First-principles data

tetragonal rutile tin(IV) oxide, Tc substitutional on Sn (TcSn), charge +1, spin 1, about C2h symmetry, nucleus: O with 1 Tc at 1.95 Å and 2 Sn at 2.14 Å, 1.95 Å from the atom with the most spin, mean of 2 alike by DFT-HSE06 => p-projected spin magnetization within the atom's PAW sphere -0.016 electrons
amorphous phase of In-Ga-Zn-O with 3:1:1 cation stoichiometry, In atom (bonded to 6 O at 2.08 to 2.50 Å), pristine structure from quench run 6 by DFT-r2SCAN (remark: such values missed their lab check, which had only other elements; a learned potential made the glass) => ¹¹⁵In NMR quadrupolar coupling parameter C_Q -183 MHz, electric-field-gradient (EFG) asymmetry η 0.39
bare ruthenium (0001) substrate, band of the symmetric Ru-N stretch of NH bonded to three Ru (one mode per cell) at the reacting site after the step NH2* → NH* + H* (earlier: NH2 is adsorbed alone), cell covering 1.0 square nanometres by rev-vdW-DF2 (remark: not checked against measurements; the product may have lower forms) => I_IR per cell (E ⊥ surface) 0.4 km/mol
amorphous gallium zinc oxide with an atomic Ga:Zn ratio of 1:1, Zn atom (with a share of the trapped electrons; neighbours O at 1.96, 2.01 and 2.13 Å; nearest metal Zn at 2.41 Å; 2.05 Å from the defect) at an O vacancy with one H 2.2 Å away (charge -1; as H on metal; the missing O was bonded to 1 Ga and 3 Zn; the metals nearest to the vacant site are Zn at 1.5 Å, Zn at 1.9 Å, Zn at 2.1 Å, Ga at 2.3 Å and Ga at 3.4 Å) by HSE06 ΔSCF on r2SCAN geometries (remark: not checked against measurements; a learned potential made the glass; the structure isn't a minimum in HSE06; metals trap two of the electrons; without the cell's charged background, about 0.2 eV higher per unit of positive charge) => Zn 2p XPS binding energy shift vs. the mean over Zn atoms in the defect-free film -0.23 eV
Al(C₂H₅)F₂ + HF → AlF₃ + C₂H₆ protolysis transition state in the gas phase, on the singlet potential energy surface by ωB97X-D3(BJ) => H···C separation in the nascent bond 1.61 Å, MBO(H···C) for the bond being formed 0.24
reaction Ir(MeCp)(cod)* → Ir(cyclo[CCH2CH2CHCHCH2CH2CH])(MeCp)* + H* on Ir(211) precovered with 1.1 (MeCp) per nm², 1.82 nm² cell, cod: 1,5-cyclooctadiene by rev-vdW-DF2 (remark: this method missed its lab check on clean surfaces' barriers; it binds differently on the clean surface) => change in transition-state energy from the clean surface, with both energies relative to the gas 0.54 eV
SiO₂ on 4H-SiC(0001) and (000-1), C atom (bonded to 3 Si at 1.79 Å; 2.2 Å from the defect's centre; 3.9 Å into the 4H-SiC from the interface at the Si face (0001) of 4H-SiC) at a Si vacancy with added 2 H (charge -2; 3.4 Å into the 4H-SiC from the interface at the Si face (0001) of 4H-SiC) in a stack by r2SCAN ΔSCF on HSE06 geometries (remark: atoms' shifts narrowly missed their lab check; one small model of the interface) => ΔE_B(C 1s) relative to the same atom in the defect-free system -2.56 eV
amorphous indium gallium oxide with an atomic In:Ga ratio of 1:1, O atom (neighbours Ga at 1.94 Å (which has 5 O), Ga at 2.09 Å (6 O), In at 2.22 Å (5 O), In at 2.24 Å (6 O)), pristine structure from quench run 5, 1 eV line broadening, absolute energy scale set by the measured peak of ZnO by r2SCAN with a full core hole (remark: not checked against measurements; a learned potential made the glass) => O K-edge σ_abs at peak 1 of 2 1.12 Mb, O K-edge absorption cross section at the 2nd of 2 peaks 0.35 Mb
zinc-blende Si₀.₅Ge₀.₅, Nb substitutional on Si (NbSi), an ordered alloy, charge 0, spin 1/2, about D2d symmetry, nucleus: Si with 4 Ge at 2.39 to 2.40 Å, 3.97 Å from the atom with the most spin, mean of 8 alike by DD-PBE0 on HSE06 geometries (remark: the isotropic part lacks core polarization) => Si-29 contact hyperfine constant -29.7 MHz, anisotropic ²⁹Si hyperfine constant b (A∥ = a + 2b) -1.12 MHz
amorphous In-Zn oxide (In:Zn = 5:1), In atom (bonded to 5 O; 2.82 Å from the defect) at interstitial H (charge +1; as a hydroxyl; nearest metals In at 2.6 Å, In at 2.7 Å, In at 2.8 Å, In at 2.9 Å and In at 3.1 Å) by HSE06 on r2SCAN geometries (remark: such values missed their lab check, which had only other elements; a learned potential made the glass) => ¹¹⁵In NMR quadrupolar coupling parameter C_Q 248 MHz
gaseous SiMe(SiH3), name: methyl(silyl)silicon by binary-encounter-Bethe (BEB) theory on G0W0 levels//ωB97X-D3(BJ) (remark: not checked against measurements) => total electron-impact ionization cross section Q_ion(10 eV) 0.527 Å², total electron-impact ionization cross section Q_ion(12 eV) 1.34 Å², total electron-impact ionization cross section Q_ion(15 eV) 3.09 Å², total electron-impact ionization cross section Q_ion(20 eV) 6.26 Å², total electron-impact ionization cross section Q_ion(30 eV) 10.1 Å², total electron-impact ionization cross section Q_ion(50 eV) 12.2 Å²
4H-carborundum, C–C defect pair (C_{Si}–Cᵢ), 4H polytype, charge +1, spin 1/2, on the quasi-cubic site of Si, about Cs symmetry, nucleus: C with 4 Si at 1.88 to 1.89 Å, 4.24 Å from the atom with the most spin, mean of 2 alike by PBEsol on HSE06 geometries => isotropic HFCC for ¹³C 10.9 MHz, axial component b of the carbon-13 hyperfine tensor (A∥ = a + 2b) 1.52 MHz, net spin within the atom's Voronoi cell 0.016 electrons
amorphous indium gallium oxide with an atomic In:Ga ratio of 3:1, In atom (bonded to 6 O at 2.07 to 2.35 Å), pristine structure from quench run 5 by HSE06 on r2SCAN geometries (remark: such values missed their lab check, which had only other elements; a learned potential made the glass) => ¹¹⁵In NMR quadrupolar coupling parameter C_Q -218 MHz
hafnon (hafnium(IV) silicate), Ti–vacancy defect pair (TiHf–VSi), charge -3, spin 1/2, about Cs symmetry, nucleus: Hf with 8 O at 1.97 to 2.40 Å, 2.12 Å from the atom with the most spin by PBEsol on HSE06 geometries => net spin within the atom's Voronoi cell -0.006 electrons
AlN(101̄0) passivated with a single OH on every outermost Al and a single H on every outermost N, etch step *Al + *OH + HI(g) → *Al-I + H2O(g) (HI turning OH into H2O), computational cell spanning 0.93 nm² in the surface plane by r2SCAN+rVV10 (remark: the surface is metastable, as it has a lower form) => change in outward dipole moment per cell after the reaction step and removal of any gaseous product, relative to the surface before the step -0.19 e Å
Cl-terminated Si(100)-(2×1) (one Cl per dimer atom), Cl atom (in Cl2Si; bonded to Si; one of 2 alike) of reacted SiCl2 (turned into Cl3Si (with Cl from the slab, on Si)), adsorbed at a surface density of 0.85 × 10¹⁴ per cm² by r2SCAN ΔSCF on r2SCAN+rVV10 geometries (remark: not checked against measurements; other products may be lower) => chemical shift ΔE_b of the chlorine 2p3/2 binding energy relative to chlorine bonded to silicon in SiCl₂ vapour -1.08 eV, initial-state term of ΔE_B(Cl 2p3/2) relative to Cl attached to Si in SiCl₂ gas 0.44 eV, final-state relaxation contribution to the Cl 2p3/2 chemical shift from chlorine bonded to silicon in the free SiCl₂ molecule -1.52 eV